According to HSE, a pair made of a Zn-on-Ga antisite defect and a Ga-on-Zn antisite defect in InGaZnO4 in P2/m, #10 (Ga and Zn ordered in rows, charge +1, spin 1/2, about C1 symmetry, nucleus: Ga with 4 O at 1.86 to 1.90 Å, part of the defect, 4.17 Å from the atom with the most spin) has a quadrupole coupling eQVzz/h of ⁶⁹Ga of 11.5 MHz, a field-gradient asymmetry η of 0.45 and a net spin on the atom (in its Voronoi cell) of 0.000 electrons.
At the HSE level, a pair made of a vacancy on the Ga sublattice and Ga-site Si in β-Ga2O3 (charge -1, spin 1/2, on the Ga site with 4 O at a mean 1.84 Å and the Ga site with 4 O at a mean 1.84 Å, about Cs symmetry, nucleus: Ga with 4 O at 1.83 to 1.87 Å, 4.14 Å from the atom with the most spin, mean of 2 alike) (remark: this charge is never the stable one; the sign means little, as η is near 1) shows a quadrupole coupling eQVzz/h of ⁶⁹Ga of 16.3 MHz and a field-gradient asymmetry η of 0.95.
At the r2SCAN on HSE06 geometries level, a pair made of a vacancy on the N sublattice and Ga-site Fe in wurtzite GaN (charge +1, spin 5/2, about Cs symmetry, nucleus: Ga with 3 N at 1.92 Å, 3.23 Å from the atom with the most spin) shows a quadrupole coupling eQVzz/h of ⁶⁹Ga of 56.6 MHz and a net spin on the atom (in its Voronoi cell) of 0.039 electrons.